[optB88-vdW//rev-vdW-DF2] the reaction MoO(OH)Br2* → MoOBr2* + OH* on Mo(110) (remark: the same calculation in rev-vdW-DF2 missed its lab check; further bonds break past the saddle): reaction barrier measured from the adsorbed reactant = 0.91 eV
[r²SCAN+rVV10//rev-vdW-DF2] CNH(a) → NH(a) + C(a) on the ruthenium (10-15) surface (remark: the same calculation in rev-vdW-DF2 missed its lab check): reaction barrier measured from the adsorbed reactant = 1.11 eV